DFT results

crystal, space group, system, method, remark, result
MnNi5P, #123, "neutral Ni interstitial (Ni(i)), 28-atom simulation cell", r²SCAN, doubtful, density of states within about 0.4 eV of the Fermi level 0.618 states/eV per atom; spin polarisation near the Fermi level 9.71 %; net spin moment of the cell 17.41 μB; largest spin moment on one atom 3.838 μB
Ti4NbGe3, #140, -, rev-vdW-DF2, -, density of states within about 0.4 eV of the Fermi level 0.868 states/eV per atom